tungsten tin oxide WSnO4 [Pnna, no. 52], +1.5% equibiaxial strain in (001), other strain components zero; DFT-PBEsol; ΔE vs. the undeformed cell: 3.598 meV atom⁻¹; mean in-plane stress (negative in compression): 2.623 GPa